DFT results

Calculations on a surface O atom (bonded to 2 Hf, and to C of the adsorbate; 0.8 Å below the adsorbate-free surface's top heavy atom) beside intact adsorbed C2H2 on (-111)-oriented monoclinic HfO₂ after surface hydroxylation (2.3 × 10¹⁴ terminal and 2.3 × 10¹⁴ bridging OH groups/cm²) (areal coverage of 0.76 per square nanometer) with r2SCAN ΔSCF on r2SCAN+rVV10 geometries (remark: its lab check passed, but had no case like this; a bond of the surface opens) yield an O 1s core-level binding energy (CLBE, from the surface's pre-adsorption vacuum level, aligned to one measured peak) of 536.70 eV, an O 1s BE shift from the substrate signal of 1.50 eV, a ΔBE_initial(O 1s) vs. substrate peak of 1.03 eV and a final-state (screening) contribution to the O 1s binding energy shift from the substrate line of 0.47 eV.
With r2SCAN+rVV10, we obtain for monoclinic (P21/c) Hf0.75Zr0.25O2 with Ge on 3.12% of the cation sites (stress-free, one quasi-random Hf23Zr8GeO64 cell) a β of 99.1 degrees and a volume/cation of 34.39 Å3.
Calculations on a suspended 0.82 nm diameter [10-10]-oriented nanowire of Si2 Ta1 (P6₂22) (30 atoms/cell, cell formula Ta₁₀Si₂₀, 300 K, I ∥ wire axis) with PBEsol + non-self-consistent spin-orbit coupling on rescaled r2SCAN geometries (remark: not checked against measurements) yield a Sharvin conductance of 2.32 G₀, a ballistic conductance per unit cross-sectional area of 0.345 ×10¹⁵ S/m², a ratio of ballistic conductance per cross-sectional area to that of the bulk of 0.962 and a conductivity relative to bulk at the same constant relaxation time of 0.743.
Calculations on an arsenic–germanium defect pair (As_N–Ge_Ga) in Ga1 N1 (charge +1, atom: As with 1 Ge at 2.24 Å and 3 Ga at 2.27 to 2.28 Å, part of the defect) with PBEsol ΔSCF on r2SCAN geometries (remark: such values missed their lab check) yield an As 3d core-level binding energy shift relative to substitutional As on the Ga site in charge state +2 of -3.88 eV.
Calculations on the dissociation of adsorbed CH₃CH₂I into CH₂CH₂I* and H* on Ru(0001) bearing 1.3 2,4-dimethylpentadienyl per nm² (1.59 nm² cell, dmpd: 2,4-dimethylpentadienyl) with harmonic transition-state theory on r2SCAN+rVV10//rev-vdW-DF2 (remark: the same calculation in rev-vdW-DF2 missed its lab check on clean surfaces' barriers; the saddle is mainly another motion than the bond's breaking; may be too fast, as any rise to the separated fragments isn't counted; a reactant or product has no intact minimum; further bonds break past the saddle) yield a 200 °C forward rate constant, log10(k/s⁻¹) of 11.7, a 300 °C forward rate constant, log10(k/s⁻¹) of 11.9 and a 400 °C forward rate constant, log10(k/s⁻¹) of 12.1.
With PBEsol ΔSCF on r2SCAN+rVV10 geometries, we obtain for a C atom (bonded to H, O and 2 C) of intact adsorbed AlMe2(OiPr) on 4H-SiC(0001) surface with one OH bonded to each topmost Si atom (areal coverage of 1.02 per square nanometer) (remark: not checked against measurements; an idealized termination) a C 1s core-level shift with respect to C bound to H, O and 2 C in gas-phase dimethylaluminum isopropoxide of -0.71 eV.
With r2SCAN, we obtain for substitutional N on the Si site at a perfect 60° dislocation in Si (Fd-3m) (Burgers vector 1/2⟨110⟩, line along ⟨110⟩, glide plane (111), core structure: glide set, with a 5/7 ring and its core atoms paired along the line, one defect per 15.4 Å of line) (remark: not checked against measurements) a +1/0 charge-state transition energy in the bulk crystal, away from the dislocation, referenced to the bulk valence band edge of 0.14 eV and a 0/-1 charge-state transition energy in the bulk crystal, away from the dislocation, referenced to the bulk valence band edge of 0.68 eV.
Calculations on the band of the O-H stretch of hydrogen-bonded OH bonded to Ge (the higher in wavenumber of 2 such; one mode per cell) at the reacting site after the step Ge-O-H* + Hf(NMe2)4 → Ge-O-Hf(NMe2)3* + HNMe2 (earlier: GeCl4 binds at O-H and loses Cl as HCl, then H2O replaces the grafted group's Cl with OH, releasing HCl (three times)) on alpha-cristobalite SiO₂ (101) surface carrying 4.9 × 10¹⁴ single silanols/cm² (cell area 1.6 nm²) with PBEsol (remark: not checked against measurements; the product may have lower forms; rough, from few k-points) yield an IR intensity per cell summed over both in-plane directions of 1100 km/mol.